First-principles data

According to r2SCAN+U, Fe2TeO6 [P42/mnm] has a bulk elastic modulus of 203 GPa. According to r2SCAN, α-Ti has a bulk elastic modulus of 118 GPa. When it is measured, the bulk modulus is 107.7 GPa (293 K).